DFT results

r2SCAN gives Ti4ZnSiN2 (P-6m2) a colour CIELAB (L*) of 77, a colour CIELAB (a*) of 0.00, a colour CIELAB (b*) of 2 and a colour CIELAB (C*) of 2.

r2SCAN predicts that rhombohedral WGa12Al6 (R-3) has a colour CIELAB (L*) of 87, a colour CIELAB (a*) of 1, a colour CIELAB (b*) of 0.00 and a colour CIELAB (C*) of 1.